Computed values

DFT (PBEsol) gives Ti4AgAl3 (space group Pmmm) a volume per atom of 15.9 Å3/atom.
HSE06 hybrid DFT predicts that Cd₂GaLiO₄ (space group I-42m) has a volume per atom of 13.6 Å3/atom.
MS0 predicts that BIn₃P₄ (space group P-4m2) has a volume per atom of 21.8 Å3/atom.
r2SCAN meta-GGA predicts that CeO₄Sn (space group P4/mmm) (-3% (001) biaxial strain) has a volume per atom of 11.7 Å3/atom.
EAM (force field) predicts that Au₇Ni (space group Fm-3m) has a volume per atom of 16.3 Å3/atom.
DFT-LDA predicts that Ge₃P₄ (space group P-43m) has a volume per atom of 19.2 Å3/atom.
SevenNet-l3i5 (machine-learned potential) predicts that AsB₂K₆P₂Sb (space group P1) has a volume per atom of 32.5 Å3/atom.
PET-OMAD-S (machine-learned potential) predicts that Ag₂S₃SeY₂ (space group Cm) has a volume per atom of 23.1 Å3/atom.
MACE-MPA-0+D3(BJ) (machine-learned potential) predicts that BrCl₃Zr (space group Pmn2₁) has a volume per atom of 34.9 Å3/atom.
LAK predicts that IrSbTe (space group P213) has a volume per atom of 23.3 Å3/atom.
MACE-MPA-0 (machine-learned potential) predicts that IrNbRu (space group P6₃/mmc) has a volume per atom of 15.5 Å3/atom.
r2SCAN meta-GGA gives AgPdY₂ (space group P4/mmm) a volume per atom of 22.6 Å3/atom.